crystal  space group  system  theory  shortest bond length from Zn to its first coordination sphere [angstrom]  maximum first-shell bond length around zinc [angstrom]
Cd1 Cu2 O8 V2 Zn1  C2/m  +4.5% biaxial strain in the (001) plane, other dimensions held  r2SCAN  2.174  2.220
N6 Zn1  P2<sub>1</sub>/c  -  r2SCAN+D3(BJ)  1.975  2.034
Hf1 O4 Zn2  C2/m  -  HSE06  1.897  2.051